Relaxed structures from a DFT study of Te on P's site at the P core of the 90° Shockley partial in InP (F-43m)

They can include metastable forms and reference structures, such as a clean host or a free molecule. Learned potentials proposed many of the starting structures, and made any amorphous part.

The defect in the dipole's cell (In288P287Te, charge +1), relaxed in r2SCAN:
576
Lattice="20.4103 -20.5032 0.021 22.9027 20.5032 -0.0398 0 0 16.707" pbc="T T T"
P 11.417 -10.667 0.019
P 21.137 -7.261 0.002
P 28.299 -7.269 0.002
In 8.952 -6.36 0.015
In 23.546 -6.4 0.001
In 30.699 -6.447 0.026
P 37.712 -3.951 0.012
P 30.777 -3.876 0.014
P 8.854 -3.808 0.013
P 23.692 -3.838 -0.003
In 3.968 -2.974 0.005
In 18.929 -2.987 -0.003
In 26.096 -2.964 -0.008
P 19.361 -0.453 -0.009
In 1.116 0.429 0.003
In 8.186 0.408 0.033
P 36.922 2.924 0.023
P 22.06 2.988 -0.011
In 17.371 3.897 -0.006
In 24.468 3.871 -0.013
In 39.34 3.858 -0.015
P 17.439 6.44 0.004
P 24.59 6.424 -0.006
In 19.828 7.279 -0.005
In 27.002 7.28 0.007
In 34.315 7.258 0.002
P 12.647 9.787 -0.013
P 19.842 9.829 0.005
P 27.049 9.837 -0.006
In 15.041 10.616 0.032
In 22.235 10.693 -0.009
In 29.464 10.701 0.007
P 22.186 13.251 -0.014
P 29.439 13.258 -0.016
In 17.4 14.004 0.002
In 24.589 14.108 -0.021
In 19.654 17.483 -0.026
P 3.537 -0.438 0.065
P 31.865 6.409 0.051
P 15.01 13.167 0.09
In 14.543 0.591 0.195
In 33.185 -3.151 0.316
In 31.692 3.876 0.324
P 33.94 -0.671 0.966
In 12.053 0.595 1.463
P 36.023 -0.652 1.763
P 12.755 -3.717 1.927
In 12.675 -6.292 2.029
P 30.046 -0.503 2.01
In 25.375 0.443 1.996
In 40.866 0.445 2.048
P 11.422 3.037 2.012
In 6.757 3.897 2.03
In 13.783 3.939 2.046
In 9.064 7.278 2.029
P 22.853 20.057 2.049
P 17.644 -17.51 2.102
In 20.054 -16.644 2.098
P 19.917 -14.092 2.092
P 27.081 -14.06 2.066
In 15.043 -13.258 2.097
In 22.325 -13.238 2.09
P 15.038 -10.683 2.092
P 22.286 -10.682 2.088
P 29.446 -10.682 2.077
In 31.857 -9.909 2.09
In 10.216 -9.753 2.115
In 17.468 -9.82 2.094
In 24.686 -9.822 2.089
P 31.845 -7.368 2.095
P 17.517 -7.256 2.099
P 24.719 -7.266 2.087
P 10.233 -7.172 2.1
In 19.944 -6.404 2.092
In 27.118 -6.426 2.087
P 27.224 -3.865 2.078
P 5.224 -3.809 2.105
P 20.097 -3.845 2.097
In 36.532 -3.168 2.113
In 29.619 -3.05 2.099
In 22.519 -2.97 2.081
In 7.649 -2.91 2.139
In 15.281 -2.927 2.058
P 15.904 -0.442 2.116
P 22.94 -0.429 2.059
In 4.788 0.434 2.13
In 18.276 0.423 2.107
P 4.393 2.979 2.07
P 18.5 2.98 2.082
P 25.673 2.993 2.071
In 35.55 3.742 2.082
In 28.105 3.838 2.103
In 20.888 3.853 2.083
P 35.512 6.327 2.072
P 21 6.409 2.086
P 28.231 6.403 2.085
P 13.838 6.473 2.081
In 16.242 7.257 2.093
In 23.395 7.284 2.086
P 16.245 9.803 2.117
P 23.434 9.842 2.083
P 30.699 9.849 2.099
In 18.636 10.652 2.096
In 25.841 10.707 2.082
P 18.592 13.205 2.101
P 25.812 13.266 2.072
In 20.975 14.081 2.079
In 28.227 14.137 2.076
P 20.847 16.638 2.064
In 23.234 17.511 2.051
In 34.231 -6.571 2.232
In 30.653 7.282 2.153
P 7.239 -0.374 2.252
P 33.031 2.886 2.277
P 34.185 -4.031 2.432
In 32.333 0.418 2.668
P 12.319 -0.419 3.853
In 28.821 0.427 4.043
In 37.102 0.422 4.005
P 13.861 -7.181 4.15
In 11.647 -2.882 4.087
P 26.441 -0.44 4.131
P 39.574 -0.442 4.06
P 14.917 2.97 4.119
P 36.85 2.966 4.143
P 7.876 3.106 4.14
In 39.294 3.842 4.131
In 10.266 3.938 4.111
P 10.255 6.48 4.119
P 24.443 16.651 4.144
In 19.648 17.519 4.139
P 21.236 -17.517 4.184
In 23.637 -16.657 4.184
P 16.279 -14.103 4.179
P 23.508 -14.104 4.178
In 25.904 -13.251 4.172
In 18.703 -13.244 4.178
P 11.42 -10.674 4.193
P 18.677 -10.686 4.176
P 25.853 -10.698 4.175
In 28.25 -9.875 4.17
In 13.836 -9.762 4.171
In 21.092 -9.831 4.176
P 21.139 -7.273 4.175
P 28.248 -7.331 4.176
In 30.661 -6.601 4.189
In 16.313 -6.363 4.182
In 23.543 -6.404 4.172
In 9.032 -6.229 4.192
P 30.643 -4.074 4.17
P 37.716 -3.916 4.217
P 16.431 -3.802 4.189
P 23.684 -3.847 4.167
P 9.069 -3.627 4.197
In 3.943 -2.984 4.184
In 18.897 -2.966 4.178
In 26.086 -2.989 4.164
P 3.544 -0.443 4.175
P 19.359 -0.436 4.235
In 1.143 0.436 4.154
In 14.714 0.399 4.193
In 21.785 0.435 4.179
P 29.345 2.95 4.183
P 22.07 2.986 4.168
In 17.303 3.827 4.161
In 24.478 3.863 4.163
P 17.404 6.386 4.18
P 24.607 6.423 4.166
P 31.873 6.359 4.241
In 19.796 7.246 4.173
In 34.304 7.247 4.167
In 12.652 7.283 4.169
In 27.02 7.294 4.169
P 12.641 9.824 4.176
P 19.828 9.801 4.179
P 27.076 9.86 4.165
In 15.052 10.599 4.216
In 22.219 10.677 4.171
In 29.492 10.754 4.179
P 22.177 13.234 4.166
P 29.508 13.329 4.159
In 17.4 14.03 4.195
In 24.577 14.098 4.158
P 15.033 13.139 4.275
In 8.363 0.589 4.379
In 31.835 3.781 4.355
In 32.929 -3.136 4.495
P 32.253 -0.64 5.134
In 10.847 0.588 5.652
P 30.173 -0.633 5.951
P 36.124 -0.506 6.142
In 40.828 0.432 6.15
In 29.581 -3.13 6.24
In 25.351 0.461 6.247
P 11.429 3.037 6.175
In 20.871 3.839 6.249
In 13.818 3.854 6.222
In 28.11 3.863 6.241
P 13.833 6.411 6.239
P 35.557 6.408 6.25
In 9.067 7.275 6.221
P 25.803 13.249 6.243
In 28.214 14.119 6.238
P 20.841 16.651 6.23
In 23.229 17.524 6.229
P 22.855 20.074 6.194
P 17.601 -17.519 6.26
In 20.024 -16.659 6.266
P 19.904 -14.103 6.268
P 27.083 -14.065 6.274
In 15.075 -13.216 6.266
In 22.315 -13.25 6.267
P 15.054 -10.653 6.254
P 22.277 -10.692 6.267
P 29.449 -10.68 6.261
In 31.853 -9.883 6.29
In 10.214 -9.756 6.278
In 17.483 -9.811 6.263
In 24.676 -9.83 6.259
P 17.53 -7.254 6.256
P 24.706 -7.276 6.263
P 31.846 -7.34 6.301
P 10.232 -7.174 6.277
In 27.107 -6.453 6.266
In 19.954 -6.404 6.261
In 12.674 -6.296 6.262
P 27.189 -3.897 6.262
P 5.204 -3.835 6.262
P 20.104 -3.849 6.255
P 12.743 -3.715 6.268
In 36.512 -3.057 6.281
In 22.525 -2.978 6.258
In 7.618 -2.916 6.263
In 15.248 -2.912 6.3
P 6.996 -0.431 6.314
P 22.951 -0.439 6.263
In 4.63 0.428 6.297
In 18.115 0.428 6.308
P 4.388 2.985 6.257
P 18.472 2.974 6.255
P 25.677 3.006 6.253
In 6.761 3.889 6.256
In 35.642 3.85 6.272
P 20.993 6.398 6.258
P 28.225 6.421 6.259
In 16.227 7.237 6.272
In 23.391 7.272 6.25
In 30.652 7.282 6.301
P 16.243 9.786 6.301
P 23.43 9.83 6.256
P 30.697 9.851 6.267
In 18.634 10.64 6.268
In 25.837 10.692 6.25
P 18.599 13.192 6.271
In 20.976 14.091 6.251
In 34.238 -6.539 6.372
P 15.656 -0.377 6.417
P 33.223 2.939 6.422
P 34.195 -3.99 6.491
In 33.847 0.462 6.823
P 10.575 -0.435 8.028
In 29.119 0.437 8.189
In 37.367 0.401 8.169
In 25.897 -13.201 8.346
P 25.872 -10.651 8.349
In 13.846 -9.794 8.349
In 28.277 -9.823 8.346
P 13.895 -7.227 8.326
In 16.337 -6.394 8.349
P 16.485 -3.842 8.345
P 23.693 -3.838 8.349
In 26.098 -2.963 8.343
In 11.274 -2.9 8.259
P 19.361 -0.454 8.345
P 39.75 -0.456 8.281
P 26.64 -0.433 8.26
In 21.76 0.439 8.328
P 36.877 2.936 8.341
P 7.933 2.983 8.323
P 22.055 2.988 8.339
P 29.377 2.981 8.305
P 14.996 3.104 8.335
In 10.293 3.893 8.275
In 17.369 3.897 8.35
In 24.461 3.871 8.329
In 39.296 3.856 8.32
P 10.253 6.44 8.301
P 24.59 6.424 8.344
In 12.655 7.244 8.326
In 19.827 7.278 8.349
In 27.004 7.28 8.343
In 34.301 7.265 8.334
P 12.648 9.787 8.34
P 27.048 9.838 8.344
In 22.235 10.694 8.345
In 29.461 10.709 8.348
P 22.187 13.251 8.339
P 29.438 13.265 8.334
In 24.589 14.109 8.332
P 24.461 16.664 8.315
In 19.644 17.49 8.324
P 21.226 -17.52 8.351
In 23.624 -16.655 8.358
P 16.283 -14.09 8.357
P 23.513 -14.097 8.355
In 18.707 -13.235 8.358
P 11.417 -10.66 8.371
P 18.676 -10.675 8.356
In 21.092 -9.822 8.355
P 21.137 -7.262 8.355
P 28.302 -7.266 8.356
In 8.953 -6.358 8.367
In 23.546 -6.4 8.353
In 30.702 -6.439 8.377
P 30.782 -3.868 8.363
P 37.699 -3.936 8.355
P 8.855 -3.806 8.367
In 3.969 -2.972 8.359
In 18.928 -2.987 8.35
P 3.538 -0.437 8.418
In 1.116 0.429 8.354
In 8.187 0.408 8.387
In 31.849 3.791 8.424
P 17.439 6.439 8.36
P 31.876 6.371 8.383
P 19.843 9.828 8.358
In 15.042 10.617 8.387
P 15.009 13.168 8.443
In 17.395 14.016 8.352
In 14.542 0.591 8.549
In 33.183 -3.096 8.644
P 33.939 -0.618 9.259
In 12.053 0.595 9.817
P 36.012 -0.638 10.095
P 12.755 -3.715 10.28
In 25.378 0.443 10.341
P 17.645 -17.509 10.424
In 20.055 -16.643 10.44
P 19.917 -14.092 10.443
P 27.082 -14.059 10.419
In 15.045 -13.255 10.446
In 22.325 -13.238 10.443
P 15.039 -10.681 10.444
P 22.287 -10.682 10.44
P 29.447 -10.681 10.43
In 31.857 -9.907 10.442
In 17.469 -9.819 10.446
In 24.686 -9.822 10.441
P 31.844 -7.366 10.448
P 24.72 -7.266 10.439
In 19.945 -6.404 10.445
In 27.118 -6.425 10.439
In 12.676 -6.29 10.381
P 27.225 -3.864 10.43
P 20.098 -3.844 10.45
In 22.52 -2.969 10.433
In 29.621 -3.05 10.447
In 15.281 -2.927 10.411
P 30.054 -0.502 10.356
P 22.942 -0.429 10.411
In 40.862 0.444 10.389
P 4.393 2.979 10.422
P 11.422 3.038 10.367
P 18.5 2.98 10.437
P 25.672 2.994 10.405
In 35.547 3.748 10.415
In 28.103 3.841 10.388
In 6.757 3.897 10.384
In 13.783 3.939 10.4
In 20.888 3.853 10.436
P 35.513 6.332 10.409
P 21.001 6.409 10.439
P 28.231 6.406 10.425
P 13.838 6.473 10.435
In 9.065 7.279 10.382
In 16.242 7.258 10.448
In 23.396 7.284 10.435
In 30.649 7.296 10.445
P 23.436 9.841 10.436
P 30.698 9.86 10.437
In 18.636 10.653 10.447
In 25.842 10.707 10.432
P 18.592 13.205 10.446
P 25.813 13.266 10.425
In 20.975 14.082 10.43
In 28.228 14.137 10.429
P 20.846 16.639 10.41
In 23.233 17.511 10.402
P 22.85 20.057 10.398
In 10.218 -9.749 10.463
P 17.518 -7.255 10.452
P 10.234 -7.168 10.454
P 5.225 -3.809 10.459
In 36.52 -3.156 10.457
In 7.65 -2.91 10.493
P 15.904 -0.441 10.47
In 4.788 0.434 10.484
In 18.276 0.423 10.46
P 16.245 9.804 10.471
In 34.227 -6.555 10.576
P 7.24 -0.373 10.605
P 33.026 2.887 10.558
P 34.171 -4.013 10.76
In 32.35 0.418 10.99
P 12.319 -0.419 12.207
In 37.109 0.41 12.323
In 11.647 -2.882 12.441
P 39.581 -0.444 12.409
In 28.826 0.411 12.384
In 31.657 3.917 12.418
P 21.233 -17.518 12.532
In 23.635 -16.658 12.535
P 16.284 -14.1 12.529
P 23.507 -14.105 12.531
In 25.903 -13.252 12.525
In 18.709 -13.241 12.53
P 11.422 -10.671 12.546
P 18.68 -10.683 12.529
P 25.852 -10.7 12.528
In 28.249 -9.878 12.523
In 13.839 -9.757 12.521
In 21.096 -9.829 12.529
P 21.141 -7.271 12.528
P 28.244 -7.335 12.529
P 13.862 -7.177 12.503
In 30.656 -6.608 12.542
In 16.315 -6.361 12.535
In 23.545 -6.404 12.525
In 9.032 -6.229 12.546
P 30.632 -4.082 12.522
P 37.719 -3.923 12.55
P 16.432 -3.8 12.542
P 23.685 -3.846 12.52
In 3.942 -2.985 12.537
In 18.899 -2.965 12.531
In 26.087 -2.988 12.516
P 3.542 -0.444 12.527
P 26.441 -0.438 12.482
In 1.142 0.436 12.503
In 14.715 0.399 12.547
In 21.787 0.435 12.53
P 14.919 2.971 12.473
P 22.076 2.987 12.518
P 29.271 2.957 12.513
P 36.897 2.961 12.451
P 7.874 3.106 12.494
In 17.305 3.828 12.516
In 39.34 3.846 12.464
In 10.265 3.938 12.464
In 24.485 3.863 12.506
P 17.406 6.386 12.534
P 24.608 6.423 12.516
P 10.255 6.481 12.473
In 19.798 7.246 12.526
In 12.652 7.285 12.523
In 27.019 7.296 12.508
In 34.326 7.252 12.498
P 12.64 9.825 12.529
P 19.829 9.802 12.531
P 27.076 9.86 12.516
In 22.221 10.677 12.524
In 29.494 10.749 12.527
P 22.177 13.234 12.517
P 29.509 13.325 12.512
In 17.401 14.023 12.54
In 24.578 14.096 12.511
P 24.442 16.651 12.495
In 19.651 17.517 12.486
P 9.068 -3.627 12.552
P 19.36 -0.435 12.588
P 31.859 6.439 12.571
In 15.049 10.606 12.567
P 15.029 13.149 12.621
In 8.362 0.589 12.733
In 32.924 -3.162 12.835
P 32.243 -0.664 13.462
In 10.846 0.588 14.005
P 30.175 -0.63 14.308
P 36.213 -0.543 14.493
In 40.832 0.43 14.502
P 11.429 3.037 14.528
P 22.858 20.073 14.547
P 17.61 -17.519 14.613
In 20.032 -16.659 14.619
P 19.905 -14.103 14.622
P 27.082 -14.065 14.627
In 15.101 -13.192 14.619
In 22.316 -13.249 14.621
P 22.278 -10.691 14.62
P 29.449 -10.681 14.615
P 15.06 -10.637 14.607
In 31.853 -9.884 14.643
In 10.217 -9.757 14.633
In 17.491 -9.803 14.616
In 24.677 -9.83 14.613
P 24.705 -7.276 14.617
P 10.232 -7.176 14.631
P 17.533 -7.248 14.609
In 27.106 -6.454 14.62
In 19.957 -6.401 14.615
In 12.674 -6.295 14.616
P 27.188 -3.896 14.617
P 5.204 -3.839 14.616
P 20.106 -3.847 14.608
P 12.743 -3.714 14.622
In 29.581 -3.132 14.595
In 36.54 -3.1 14.633
In 22.526 -2.977 14.611
In 7.616 -2.917 14.617
P 22.95 -0.438 14.616
In 4.628 0.427 14.65
In 25.351 0.46 14.599
P 4.383 2.984 14.61
P 18.477 2.975 14.609
P 25.67 3.006 14.607
In 20.879 3.839 14.602
In 6.758 3.888 14.61
In 13.818 3.854 14.576
In 28.089 3.884 14.599
In 35.903 3.909 14.614
P 13.833 6.411 14.592
P 20.996 6.399 14.612
P 28.212 6.433 14.614
P 35.575 6.431 14.602
In 16.227 7.239 14.624
In 9.066 7.274 14.574
In 23.395 7.27 14.604
P 23.432 9.829 14.609
P 30.697 9.856 14.623
In 18.635 10.638 14.62
In 25.839 10.689 14.605
P 18.598 13.19 14.621
P 25.803 13.247 14.597
In 20.976 14.089 14.603
In 28.216 14.114 14.593
P 20.841 16.649 14.58
In 23.229 17.523 14.581
P 31.846 -7.34 14.655
In 34.239 -6.538 14.725
In 15.249 -2.912 14.653
P 6.994 -0.431 14.667
In 18.117 0.429 14.661
In 30.63 7.291 14.664
P 16.242 9.789 14.651
P 34.2 -3.985 14.843
P 15.658 -0.377 14.77
Te 33.187 2.927 14.756
In 33.901 0.169 15.211
P 10.575 -0.436 16.381
In 11.273 -2.901 16.613
P 39.771 -0.461 16.642
P 26.632 -0.432 16.616
In 29.111 0.425 16.557
In 37.39 0.385 16.551
In 10.292 3.892 16.628
P 21.223 -17.521 16.711
In 23.621 -16.656 16.714
P 16.287 -14.089 16.713
P 23.511 -14.098 16.71
In 18.712 -13.232 16.713
In 25.896 -13.202 16.7
P 18.678 -10.673 16.71
P 25.871 -10.653 16.703
In 13.846 -9.793 16.706
In 21.094 -9.821 16.709
In 28.275 -9.826 16.7
P 13.895 -7.227 16.681
In 16.337 -6.393 16.703
P 16.484 -3.842 16.699
In 21.761 0.44 16.683
P 7.932 2.982 16.676
P 29.313 2.979 16.684
P 14.997 3.104 16.688
P 10.252 6.44 16.655
In 12.654 7.243 16.68
P 24.459 16.664 16.669
